* barium nickel rhodium arsenide (BaNiRhAs2) (I-4m2): DFT-r2SCAN quadrupole coupling size (As) 7.60 MHz, highest NQR line (As) 3.87 MHz
* Hf4C2Se (R-3m): DFT-r2SCAN interband ε2 (3 eV) 7.8, interband ε2 (5 eV) 11